DFT results

Task: estimate the ωB97M-V/SMD//B3LYP-D4 result for acidic In–As hydrolysis (cluster: InCl2(H2O)-AsH2, model for: InAs, etchant: aq. H3O⁺) (extra explicit H2O: 3, etchant: 1 mol/L, reaction type: hydrolysis) (remark: this method missed its lab check; includes the metal's uptake of water; the metal may hold too few waters).
Answer: electronic energy of the first transition state relative to the separated reactants (2 H transfers) 13.9 kJ/mol

Q: What does ωB97M-V/SMD//B3LYP-D4 give for the hydrolytic cleavage in water of the silicon–bromine bond on a halogen-etched silicon surface modeled as a Si(SiH3)3–Br cluster (in neat water with 2 additional explicit waters, associative route) (remark: this method missed its lab check; no saddle was found, so a constrained structure stands in for it)?
A: The ΔE‡_el (separated reactants → TS1, Si-O bond formation) is -23.2 kJ mol⁻¹.

Q: What does ωB97M-V/SMD//B3LYP-D4 give for the aqueous cleavage of the Sn-O bond of Sn(CH3)(OH)2-OSn(OH)2CH3 (a cluster model of a tin-oxo resist) by HF with H3O⁺ (reactants plus 3 explicit H2O, preformed etchant complex conc. 1 M, incoming group attaches to the metal first) (remark: this method missed its lab check; the vibrations don't confirm a saddle; includes the metal's uptake of water; the metal may hold too few waters; forms with a further bridge, which can be much lower, were left out)?
A: The relative electronic energy of TS1 (Sn–F formation and H transfer, separated reactants set to zero) is -123.8 kJ mol⁻¹.

Q: What does ωB97M-V/SMD//B3LYP-D4 give for the aqueous cleavage of the Si-N bond of Si(NH2)F2-N(SiH3)2 (a cluster model of silicon nitride) by H2PO4⁻ (3 further explicit waters, etchant at 1 mol/L, associative path) (remark: this method missed its lab check; no saddle was found, so a constrained structure stands in for it)?
A: The ΔE‡_el (separated reactants → TS1, Si-O bond formation) is -30.3 kJ mol⁻¹.